Task: estimate the LDA result for the (101) surface of tetragonal Ga₄Ti₂Y in I4/mmm (8.3 Å thick).
Answer: work function 4.60 eV

Task: estimate the AM05 result for the (110) surface of AgCdIn in Fmmm (7.0 Å film).
Answer: work function 3.91 eV

Q: What does PBE give for the (110) surface of α-tungsten silicide (15.9 Å thick)?
A: The work function is 4.43 eV.
As measured, WSi2 (I4/mmm) has a work function of 4.7 eV (approximate mid-value of reported values).

Q: What does PW91 give for the (110) surface of tetragonal CrSi₂ (chromium disilicide) in I4/mmm (6.5 Å thick) (remark: doubtful)?
A: The work function is 4.19 eV.
In the lab, CrSi2 (P6222) shows a work function of 3.7 eV.

Q: What does PBE+D3(BJ) give for the (010) surface of B2NAs in C2/m (3.9 Å film)?
A: The work function is 4.65 eV.

Task: estimate the PBEsol result for a film with its surfaces parallel to the (111) planes of Cr (chromium metal) (thickness ≈ 7 Å, Mn substituted for the outermost Cr) (remark: doubtful).
Answer: work function 4.17 eV

Q: What does PBE give for a sheet of WVSe3S (remark: doubtful)?
A: The work function is 5.24 eV.

Q: What does PBE give for the (11-20) surface of HfTiVN3 in P3m1 (7.7 Å film) (remark: doubtful)?
A: The work function is 3.41 eV.

Q: What does PBE give for the (010) surface of TiSi in Cmmm (6.3 Å film)?
A: The work function is 3.57 eV.

Task: estimate the PBE result for Cd substituting for In in a sheet of InGaSSe (1 in 9) (remark: doubtful).
Answer: work function 6.04 eV

Q: What does PBEsol give for the (001) surface of C54 TiGe2 in Fddd (10.9 Å film)?
A: The work function is 4.12 eV.

Q: What does PBEsol give for the (100) surface of monoclinic Ni₃Co₂Fe in C2/m (8.0 Å thick)?
A: The work function is 5.08 eV.

Q: What does r²SCAN give for the (110) surface of Pt2AgZn in P4/mmm (8.1 Å film)?
A: The work function is 4.84 eV.

Task: estimate the r²SCAN result for a sheet of NbWS2Se2 in Cm (2 layers) (remark: doubtful).
Answer: work function 5.95 eV

Task: estimate the LDA result for the (100) surface of tetragonal Hf₃Si₂ in P4/mbm (7.0 Å thick).
Answer: work function 4.07 eV

Q: What does LDA give for a substitutional Sb impurity at the S site in a sheet of MoS₂ (molybdenum(IV) sulfide) (x_Sb = 7.14%) (remark: doubtful)?
A: The work function is 5.66 eV.